Calculated properties

With LDA, we obtain for AgAl4 [R-3m] (-1.2% uniaxial strain along [1-100]) a mean density of states in a window of roughly ±0.2 eV centred on E_F of 0.317 states/eV per atom.

Calculations on TiMn2Fe5 [I4/mmm] (at 10 GPa) with r2SCAN (remark: doubtful) yield a mean density of states in a window of roughly ±0.2 eV centred on E_F of 0.738 states/eV per atom, a spin polarization around the Fermi energy of 9.02 %, a maximum atom-resolved spin moment of 2.575 Bohr magnetons and an orbital contribution to the magnetic moment of the most magnetic element of 0.047 Bohr magnetons.

With LDA, we obtain for TiIrCuAl5 [P3m1] (+3% biaxial strain in the (0001) plane) a mean density of states in a window of roughly ±0.2 eV centred on E_F of 0.543 states/eV per atom.

Calculations on Sc2ZnAl [P4/mmm] with HSE12 yield a mean density of states in a window of roughly ±0.2 eV centred on E_F of 0.335 states/eV per atom, a ⟨v_F⟩ of 5.137 10⁵ m/s, an isotropic shear modulus μ (Hill approximation) of 56.22 GPa, a Hill-averaged Young's modulus of 137.3 GPa, a Poisson's ratio (Hill) of 0.222 and a longitudinal wave velocity of the polycrystalline aggregate of 6.276 km s⁻¹.

With vdW-DF3-opt2, we obtain for CuAu-type NbIr (-0.8% biaxial strain in the (100) plane) a mean density of states in a window of roughly ±0.2 eV centred on E_F of 0.796 states/eV per atom, a ⟨v_F⟩ of 6.319 10⁵ m/s, a strain energy of 3.520 meV atom⁻¹ and an average in-plane stress (tensile positive) of -4.288 GPa.

Calculations on Ta3B2 [P4/mbm] (-1.5% biaxial strain in the (110) plane) with r2SCAN yield a mean density of states in a window of roughly ±0.2 eV centred on E_F of 0.243 states/eV per atom, a strain energy of 9.996 meV atom⁻¹ and an average in-plane stress (tensile positive) of -8.622 GPa.

With OFR2, we obtain for Zn4Ag3 [I4/mmm] a mean density of states in a window of roughly ±0.2 eV centred on E_F of 0.228 states/eV per atom.

Calculations on FeNi3 [I4/mmm] with PBEsol yield a mean density of states in a window of roughly ±0.2 eV centred on E_F of 1.000 states/eV per atom, a ⟨v_F⟩ of 2.386 10⁵ m/s, a spin polarization around the Fermi energy of -66.36 %, a maximum atom-resolved spin moment of 2.744 Bohr magnetons, an E_MAE (easy axis > 0) of -0.063 meV atom⁻¹ and a MAE per unit volume (positive for easy-axis anisotropy) of -0.952 MJ/m³. Measurements on FeNi3 (Pm-3m) find a magnetic anisotropy constant of -0.0025 MJ/m³ (K1, slowly cooled, atomically ordered). Measurements on FeNi3 (phase not stated) find an ordered moment of 2.97 μB (for Fe, ordered alloy, order about 0.9 assumed, neutron diffraction).

With PBEsol, we obtain for Ti2Pt3 [Cmcm] a mean density of states in a window of roughly ±0.2 eV centred on E_F of 0.653 states/eV per atom.

With r2SCAN, we obtain for Zr8Cr [I4/mmm] a mean density of states in a window of roughly ±0.2 eV centred on E_F of 1.445 states/eV per atom.

Calculations on ordered AlGaS0.5Se2.5 [P-3m1] with rev-vdW-DF2 yield a mean density of states in a window of roughly ±0.2 eV centred on E_F of 0.176 states/eV per atom.

With LDA, we obtain for PbO2 (lead dioxide) [C2/m] a mean density of states in a window of roughly ±0.2 eV centred on E_F of 0.133 states/eV per atom.

With r2SCAN, we obtain for Sc4RuCo [I422] (at 4 GPa) a mean density of states in a window of roughly ±0.2 eV centred on E_F of 0.894 states/eV per atom, an isotropic shear modulus μ (Hill approximation) of 25.98 GPa, a Hill-averaged Young's modulus of 72.26 GPa, an elastic stiffness coefficient c11 of 167.4 GPa, an elastic stiffness coefficient c12 of 104.4 GPa and an elastic stiffness coefficient c13 of 63.59 GPa.

With r2SCAN, we obtain for Ti3IrPd2Ge2Si [Amm2] a mean density of states in a window of roughly ±0.2 eV centred on E_F of 0.712 states/eV per atom.

With mBEEF, we obtain for Mg4Rh2CoAu [R-3m] a mean density of states in a window of roughly ±0.2 eV centred on E_F of 0.321 states/eV per atom, a spin polarization around the Fermi energy of -24.63 % and a maximum atom-resolved spin moment of 1.543 Bohr magnetons.

With AM05, we obtain for Y4AuZn [P4/mmm] (+2.4% biaxial strain in the (001) plane, other dimensions held) a mean density of states in a window of roughly ±0.2 eV centred on E_F of 1.396 states/eV per atom.